Simulation summary

| Crystal | Symmetry | Theory | Result |
|---|---|---|---|
| Ca₃Tb₂PuN₆ (calcium terbium plutonium nitride) | C2/m, No. 12 | DFT (r2SCAN) | total magnetization excluding 4f moments 2 μB per formula unit; magnetization μ₀M without 4f moments 0.13 T |
| Ra₂SrSc₂O₆ (radium strontium scandium oxide) | I4/mmm, No. 139 | r2SCAN shifted to the HSE06 gap | static refractive index n(0) 1.96; high-frequency dielectric constant 3.83; index of refraction at 589 nm 1.99; optical anisotropy Δn in the long-wavelength limit 0.020; birefringence value (Δn) at λ = 589 nm 0.024; ν_d 36 |
| V₃InC (vanadium indium carbide) | Cmcm, No. 63 | DFT (r2SCAN) | modulus of rigidity 83.3 GPa; E 210 GPa; Poisson ratio (ν) 0.26; ρ_calc 6.79 g/cm3; bulk modulus 141 GPa; universal anisotropy factor A_U 0.40 |
| Ti3Pt4Bi4 | I-42m | DFT (r2SCAN) | average volume per atom 22.8 Å^3/atom |
| Ge(SO₄)₂ | C2/m, No. 12 | r2SCAN+rVV10 shifted to the HSE06 gap | n_b(589 nm) 1.59; refractive index n for 589 nm light polarised almost normal to the a–b plane 1.69; principal refractive index at 589 nm (8° from a) 1.73 |
| MgFe₅ intermetallic | F4̄3m, No. 216 | DFT (r2SCAN) | Fe-3d N(E_F) per eV per Fe atom 1.34 |
| C₁₂H₁₀Cl₂N₂Zn | P1̄, No. 2 | r2SCAN+rVV10 | average volume per atom 11.1 Å^3/atom |
| Ca₂C (calcium carbide) | P4/mmm, No. 123 | DFT (r2SCAN) | average volume per atom 28.4 Å^3/atom |